Calculations on the transition state of the gas-phase reaction Mo(N(CH3)2)4 + SiH3OH → Mo(N(CH3)2)3(OSiH3) + HN(CH3)2 (singlet path; second reactant: a molecular model of a lone silanol, in its smallest model; surface modeled: silica) with ωB97X-D3(BJ) yield a H-N distance (forming bond) of 1.40 Å and a H-N Mayer bond order (forming bond) of 0.27.

With ωB97X-D3(BJ), we obtain for the gas-phase reaction Si(OCH3)3(CH2CH2CH3) + cyclo[NHSiH2NHSiH2] → Si(OCH3)2(CH2CH2CH3)(cyclo[NSiH2NHSiH2]) + CH3OH (second reactant: a molecular model of a silazane ring of two Si; surface modeled: silicon nitride) (remark: a structure keeps a stray imaginary mode) a H-N distance (reacting bond in the second reactant) of 1.00 Å and a H-N Mayer bond order (reacting bond in the second reactant) of 0.96.

With ωB97X-D3(BJ), we obtain for the gas-phase reaction between MoOCl₃ and NH₃ yielding the addition product Mo(NH₂)(OH)Cl₃ a H-N distance (broken bond, in the product) of 3.38 Å, a H-N Mayer bond order (broken bond, in the product) of 0.00, a Mo-N distance (new bond in the product) of 1.88 Å, a Mo-N Mayer bond order (new bond in the product) of 1.35, a H-O distance (new bond in the product) of 0.97 Å and a H-O Mayer bond order (new bond in the product) of 0.92.

Calculations on the gas-phase reaction C6H5NH2 + Si(NH2)4 → NH3 + Si(NH2)3(NHC6H5) (second reactant: a molecular model of an amino group; surface modeled: silicon nitride) with ωB97X-D3(BJ) yield a H-N distance (reacting bond in the first reactant) of 1.01 Å, a H-N Mayer bond order (reacting bond in the first reactant) of 0.98, a Si-N distance (reacting bond in the second reactant) of 1.72 Å, a Si-N Mayer bond order (reacting bond in the second reactant) of 1.18 and a Hirshfeld charge on the Si in the second reactant of 0.46 e.

With ωB97X-D3(BJ), we obtain for the transition state of the gas-phase silylation Ir(Me-amd)(CO)2 + SiH4 → Ir(SiH3)(CO)2 + HMe-amd (singlet path, step 2 of 2; HMe-amd: N,N'-dimethylacetamidine, Me-amd: N,N'-dimethylacetamidinate) a H-N distance (bond that the reaction forms) of 1.60 Å and a H-N Mayer bond order (bond that the reaction forms) of 0.19.

Calculations on the transition state of the gas-phase reaction Si(CH3)3(NHSi(CH3)3) + HOSiH2OSiH2OH → Si(CH3)3(OSiH2OSiH2OH) + Si(CH3)3(NH2) (singlet path; second reactant: a molecular model of a pair of neighbouring silanols; surface modeled: silica) with ωB97X-D3(BJ) yield a H-N distance (forming bond) of 1.04 Å and a H-N Mayer bond order (forming bond) of 0.84.

With ωB97X-D3(BJ), we obtain for the reactant complex of the gas-phase reaction Si(CH3)3(NHSi(CH3)3) + B(OH)(OSiH3)2 → Si(CH3)3(OB(OSiH3)2) + Si(CH3)3(NH2) (singlet; second reactant: a molecular model of boron's hydroxyl; surface modeled: silica) a H-N distance (bond that the reaction forms) of 1.86 Å and a H-N Mayer bond order (bond that the reaction forms) of 0.10.

With ωB97X-D3(BJ), we obtain for the transition state of the gas-phase reaction Si(CH3)2(N(CH3)2)2 + C6H5OH → Si(CH3)2(OC6H5)(N(CH3)2) + HN(CH3)2 (singlet path; second reactant: a molecular model of a phenolic hydroxyl; surface modeled: an oxidised carbon mask, or a resist) a H-N distance (forming bond) of 1.05 Å and a H-N Mayer bond order (forming bond) of 0.83.

Calculations on the gas-phase TS connecting the reactants C₆H₅NH₂ and cyclo[OSiH₂OSiH₂OSiH₂] with the product C₆H₅NHSiH₂OSiH₂OSiH₂OH (singlet path; second reactant: a molecular model of a siloxane ring of three Si; surface modeled: silica) with ωB97X-D3(BJ) yield a H-N distance (breaking bond) of 1.09 Å, a H-N Mayer bond order (breaking bond) of 0.75, a Si-O distance (breaking bond) of 2.42 Å, a Si-O Mayer bond order (breaking bond) of 0.25, a H-O distance (forming bond) of 1.47 Å and a H-O Mayer bond order (forming bond) of 0.22.

Calculations on the entrance-channel complex of the gas-phase SiH₃N(CH₃)₂ + HCl → SiH₃Cl + HN(CH₃)₂ protolysis (spin-zero state) with ωB97X-D3(BJ) yield a H-N distance (bond that the reaction forms) of 1.64 Å and a H-N Mayer bond order (bond that the reaction forms) of 0.13.

With ωB97X-D3(BJ), we obtain for the reactant complex of the gas-phase reaction Si(CH3)3(N(CH3)2) + Si(OH)2(OSiH3)2 → Si(CH3)3(OSi(OH)(OSiH3)2) + HN(CH3)2 (singlet; second reactant: a molecular model of a geminal silanol; surface modeled: silica) a H-N distance (bond that the reaction forms) of 1.75 Å and a H-N Mayer bond order (bond that the reaction forms) of 0.12.

With ωB97X-D3(BJ), we obtain for the gas-phase reaction Hf(N(CH3)2)3Cp + cyclo[NHSiH2NHSiH2] → Hf(cyclo[NSiH2NHSiH2])(N(CH3)2)2Cp + HN(CH3)2 (second reactant: a molecular model of a silazane ring of two Si; surface modeled: silicon nitride) (remark: a structure keeps a stray imaginary mode) a H-N distance (reacting bond in the second reactant) of 1.00 Å and a H-N Mayer bond order (reacting bond in the second reactant) of 0.96.

Calculations on the transition state of the gas-phase reaction HN(CH3)2 + Si(NH2)(OSiH3)3 → NH3 + Si(OSiH3)3(N(CH3)2) (singlet path; second reactant: a molecular model of an amino group on oxide; surface modeled: silicon oxynitride) with ωB97X-D3(BJ) yield a H-N distance (breaking bond) of 1.27 Å, a H-N Mayer bond order (breaking bond) of 0.45, a Si-N distance (breaking bond) of 1.93 Å, a Si-N Mayer bond order (breaking bond) of 0.94, a H-N distance (forming bond) of 1.32 Å and a H-N Mayer bond order (forming bond) of 0.45.

With ωB97X-D3(BJ), we obtain for the gas-phase transition state en route from MoO₂Cl₂ and NH₃ to the addition product Mo(NH₂O)(OH)Cl₂ (step 1 of 2 on the singlet surface) (remark: spin-contaminated) a H-N distance (bond that the reaction breaks) of 1.03 Å, a H-N Mayer bond order (bond that the reaction breaks) of 0.91, a H-O distance (bond that the reaction forms) of 2.12 Å, a H-O Mayer bond order (bond that the reaction forms) of 0.00, a N-O distance (bond that the reaction forms) of 3.86 Å and a N-O Mayer bond order (bond that the reaction forms) of 0.00.

Calculations on the H-N pair (interstitial H and interstitial N) in molybdenum (space group No. 229) (108 atoms in the defect-free supercell) with r2SCAN yield a H-N distance (in the most stable configuration found) of 3.89 Å.

With ωB97X-D3(BJ), we obtain for the transition state of the gas-phase reaction CoCp(CO) + Si(NH2)(OSiH3)3 → CoH(NHSi(OSiH3)3)Cp(CO) (triplet path; second reactant: a molecular model of an amino group on oxide; surface modeled: silicon oxynitride) a H-N distance (breaking bond) of 1.69 Å, a H-N Mayer bond order (breaking bond) of 0.19, a Co-H distance (forming bond) of 1.47 Å, a Co-H Mayer bond order (forming bond) of 0.67, a Co-N distance (forming bond) of 1.90 Å and a Co-N Mayer bond order (forming bond) of 0.78.

With ωB97X-D3(BJ), we obtain for the SiH₃N(CH₃)₂ + N₂H₄ → SiH₃NHNH₂ + HN(CH₃)₂ protolysis transition state in the gas phase (singlet pathway) a H-N distance (forming bond) of 1.25 Å and a H-N Mayer bond order (forming bond) of 0.50.

Calculations on the gas-phase reaction Mo(cyclo[CH2CHCHCHCHCHCH])(CO)2 + cyclo[NHSiH2NHSiH2] → MoH(cyclo[CH2CHCHCHCHCHCH])(cyclo[NSiH2NHSiH2])(CO)2 (second reactant: a molecular model of a silazane ring of two Si; surface modeled: silicon nitride) with ωB97X-D3(BJ) yield a H-N distance (broken bond, in the product) of 3.55 Å, a H-N Mayer bond order (broken bond, in the product) of 0.00, a Mo-H distance (new bond in the product) of 1.69 Å, a Mo-H Mayer bond order (new bond in the product) of 0.80, a Mo-N distance (new bond in the product) of 2.13 Å and a Mo-N Mayer bond order (new bond in the product) of 0.73.

With ωB97X-D3(BJ), we obtain for the transition state of the gas-phase reaction Si(CH3)3(N(CH3)2) + Si(OOH)(OSiH3)3 → Si(CH3)3(OOSi(OSiH3)3) + HN(CH3)2 (singlet path; second reactant: a molecular model of a hydroperoxide; surface modeled: silica) a H-N distance (forming bond) of 1.03 Å and a H-N Mayer bond order (forming bond) of 0.87.

With ωB97X-D3(BJ), we obtain for the product complex of the gas-phase silylation Nb(N(CH3)2)5 + SiH4 → Nb(N(CH3)2)4(SiH3) + HN(CH3)2 (spin-zero state) a H-N distance (bond that the reaction forms) of 1.01 Å and a H-N Mayer bond order (bond that the reaction forms) of 0.91.

Calculations on the product complex of the gas-phase silylation Ta((CH3)3CN)(N(CH3)2)3 + SiH4 → Ta((CH3)3CN)(N(CH3)2)2(SiH3) + HN(CH3)2 (spin-zero state) with ωB97X-D3(BJ) yield a H-N distance (bond that the reaction forms) of 1.02 Å and a H-N Mayer bond order (bond that the reaction forms) of 0.94.

With ωB97X-D3(BJ), we obtain for the gas-phase transition state en route from RuOF₄ and NH₃ to the addition product Ru(NH₂)(OH)F₄ (singlet pathway) (remark: spin-contaminated) a H-N distance (breaking bond) of 1.51 Å, a H-N Mayer bond order (breaking bond) of 0.25, a Ru-N distance (forming bond) of 2.03 Å, a Ru-N Mayer bond order (forming bond) of 0.88, a H-O distance (forming bond) of 1.10 Å and a H-O Mayer bond order (forming bond) of 0.66.

With ωB97X-D3(BJ), we obtain for the transition state (TS) of C₆H₅NH₂(g) + SiCl(OSiH₃)₃(g) → HCl(g) + Si(OSiH₃)₃(NHC₆H₅)(g) (singlet path, step 2 of 2; second reactant: a molecular model of a chloride; surface modeled: silica) a H-N distance (bond that the reaction breaks) of 1.34 Å, a H-N Mayer bond order (bond that the reaction breaks) of 0.33, a Si-Cl distance (bond that the reaction breaks) of 3.47 Å, a Si-Cl Mayer bond order (bond that the reaction breaks) of 0.09, a H-Cl distance (bond that the reaction forms) of 1.50 Å and a H-Cl Mayer bond order (bond that the reaction forms) of 0.66.

With ωB97X-D3(BJ), we obtain for the transition state (TS) of NH₃(g) + Si(CH₃)(OSiH₃)₃(g) → CH₄(g) + Si(NH₂)(OSiH₃)₃(g) (singlet path; second reactant: a molecular model of a methyl; surface modeled: a low-k organosilicate) a H-N distance (breaking bond) of 1.17 Å, a H-N Mayer bond order (breaking bond) of 0.55, a Si-C distance (breaking bond) of 2.41 Å, a Si-C Mayer bond order (breaking bond) of 0.57, a H-C distance (forming bond) of 1.55 Å and a H-C Mayer bond order (forming bond) of 0.37.

With ωB97X-D3(BJ), we obtain for the gas-phase reaction HN(CH3)2 + SiH(OSiH3)3 → H2 + Si(OSiH3)3(N(CH3)2) (second reactant: a molecular model of a hydride; surface modeled: silica) a H-N distance (reacting bond in the first reactant) of 1.01 Å, a H-N Mayer bond order (reacting bond in the first reactant) of 0.98, a Si-H distance (reacting bond in the second reactant) of 1.47 Å, a Si-H Mayer bond order (reacting bond in the second reactant) of 0.97 and a Hirshfeld charge on the Si at the reaction site in the second reactant of 0.56 e.

With ωB97X-D3(BJ), we obtain for the gas-phase reaction C6H5NH2 + Si(OH)(OSiH3)3 → H2O + Si(OSiH3)3(NHC6H5) (second reactant: a molecular model of a lone silanol; surface modeled: silica) a H-N distance (reacting bond in the first reactant) of 1.01 Å, a H-N Mayer bond order (reacting bond in the first reactant) of 0.98, a Si-O distance (reacting bond in the second reactant) of 1.63 Å, a Si-O Mayer bond order (reacting bond in the second reactant) of 1.34 and a Hirshfeld charge on the Si at the reaction site in the second reactant of 0.61 e.

With ωB97X-D3(BJ), we obtain for the gas-phase reaction HN(CH3)2 + cyclo[CH2SiH2CH2SiH2] → CH3N(CH3)SiH2CH2SiH2CH3 (second reactant: a molecular model of a carbosilane ring of two Si; surface modeled: a low-k organosilicate) a H-N distance (broken bond, in the product) of 4.30 Å, a H-N Mayer bond order (broken bond, in the product) of 0.00, a H-C distance (new bond in the product) of 1.10 Å, a H-C Mayer bond order (new bond in the product) of 0.93, a Si-N distance (new bond in the product) of 1.72 Å and a Si-N Mayer bond order (new bond in the product) of 1.07.

Calculations on the gas-phase TS connecting the reactants HN(CH₃)₂ and cyclo[CH₂SiH₂CH₂SiH₂] with the product CH₃N(CH₃)SiH₂CH₂SiH₂CH₃ (singlet path; second reactant: a molecular model of a carbosilane ring of two Si; surface modeled: a low-k organosilicate) with ωB97X-D3(BJ) yield a H-N distance (breaking bond) of 1.07 Å, a H-N Mayer bond order (breaking bond) of 0.74, a Si-C distance (breaking bond) of 2.57 Å, a Si-C Mayer bond order (breaking bond) of 0.40, a H-C distance (forming bond) of 1.88 Å and a H-C Mayer bond order (forming bond) of 0.29.

Calculations on the gas-phase reaction HN(CH3)2 + SiCl(OSiH3)3 → HCl + Si(OSiH3)3(N(CH3)2) (second reactant: a molecular model of a chloride; surface modeled: silica) with ωB97X-D3(BJ) yield a H-N distance (reacting bond in the first reactant) of 1.01 Å, a H-N Mayer bond order (reacting bond in the first reactant) of 0.98, a Si-Cl distance (reacting bond in the second reactant) of 2.06 Å, a Si-Cl Mayer bond order (reacting bond in the second reactant) of 1.12 and a Hirshfeld charge on the Si at the reaction site in the second reactant of 0.57 e.

With ωB97X-D3(BJ), we obtain for the gas-phase reaction C6H5NH2 + Si(OCH3)(OSiH3)3 → CH3OH + Si(OSiH3)3(NHC6H5) (second reactant: a molecular model of a methoxy group; surface modeled: silica) a H-N distance (reacting bond in the first reactant) of 1.01 Å, a H-N Mayer bond order (reacting bond in the first reactant) of 0.98, a Si-O distance (reacting bond in the second reactant) of 1.62 Å, a Si-O Mayer bond order (reacting bond in the second reactant) of 1.24 and a Hirshfeld charge on the Si at the reaction site in the second reactant of 0.6 e.

With ωB97X-D3(BJ), we obtain for the transition state of the gas-phase protolysis Si(CH3)3(N(CH3)2) + HCOOH → Si(CH3)3(OCHO) + HN(CH3)2 (singlet pathway) a H-N distance (forming bond) of 1.03 Å and a H-N Mayer bond order (forming bond) of 0.89.

Calculations on the gas-phase reaction H2O + Si(NH2)(OSiH3)3 → NH3 + Si(OH)(OSiH3)3 (second reactant: a molecular model of an amino group on oxide; surface modeled: silicon oxynitride) with ωB97X-D3(BJ) yield a H-N distance (new bond in the first product) of 1.01 Å, a H-N Mayer bond order (new bond in the first product) of 1.00, a Si-O distance (new bond in the second product) of 1.63 Å, a Si-O Mayer bond order (new bond in the second product) of 1.34 and a Hirshfeld charge on the Si at the reaction site in the second product of 0.61 e.